Simulation summary

At the HSE06 level, orthorhombic NaIn4Br5 in Cmcm shows a calculated Eg (direct) of 1.43 eV.
At the r2SCANh level, V3F8 in C2/m shows a largest local moment of 2.10 Bohr magnetons, a Js of 0.58 T and a ferromagnetic stabilization energy relative to the lowest competing magnetic order of 0.0 meV per magnetic atom.
At the r2SCAN level, orthorhombic MnCo3B2 in Fmm2 shows a mass per unit volume of 7.90 g/cm3, a ΔE vs. competing phases of 20 meV per atom, a cohesive energy Ec of 5.23 eV/atom and a density of states at the Fermi level of 0.51 per eV per atom.
At the r2SCAN level, monoclinic CoIrGe2 in P21/m shows a calculated E_gap of 0.00 eV.